Computed values

HISS gives a near-interface O vacancy with 2 N substituted for 2 O beside it, for amorphous HfO<sub>2</sub> on amorphous InGaZn<sub>4</sub>O<sub>7</sub> (0.6 Å into the amorphous InGaZn4O7 from interface 1) (remark: one site in one model; the glass itself may hold the carrier; the defect moves or rebonds away from this site; includes a wider rearrangement of the stack; the same calculation in HSE06 missed its lab check) a +2/0 trap level above the valence band edge of amorphous InGaZn<sub>4</sub>O<sub>7</sub> of 2.91 eV.
r2SCAN predicts that defect complex of an oxygen vacancy and an added hydrogen atom near the a-Al<sub>2</sub>O<sub>3</sub>/a-InGaZn<sub>4</sub>O<sub>7</sub> heterointerface (6.4 Å into the amorphous InGaZn4O7 from interface 1) (remark: one site in one model; the glass itself may hold the carrier; the passivant doesn't stay bonded at the defect; includes a wider rearrangement of the stack; the same calculation in HSE06 missed its lab check) has a +3/+1 trap level above the valence band edge of amorphous InGaZn<sub>4</sub>O<sub>7</sub> of 1.11 eV.